{"compound": "the aqueous conversion of [Fe(OH)2(H2O)3] (distorted trigonal bipyramidal, quintet) to [Fe(OH)2(H2O)] (trigonal planar, quintet)", "system": "balanced by liquid water", "method": "ωB97M-V/SMD//B3LYP-D4 with no outer waters", "remark": "not checked against measurements", "standard Gibbs free energy change at 25 °C [kJ mol⁻¹]": 17.5}